Calculated properties

Q: What does hybrid DFT (HSE06) give for a manganese dopant on a hafnium site in monoclinic HfO2 (charge +1, spin 2, about C1 symmetry, nucleus: O with 3 Hf at 2.05 to 2.14 Å, 5.19 Å from the atom with the most spin) (remark: the ground state is unsure; the sign means little, as η is near 1)?
A: The ¹⁷O quadrupole coupling constant is -0.72 MHz and the electric field gradient asymmetry parameter is 0.95.

Q: What does r2SCAN+rVV10//rev-vdW-DF2 give for the reaction Ir(cod)* → Ir(cyclo[CCH2CH2CHCHCH2CH2CH])* + H* on Ir(111) (cod: 1,5-cyclooctadiene) (remark: this method puts whole depositions too far uphill)?
A: The reaction energy E_rxn, non-interacting separate adsorbates is -0.32 eV.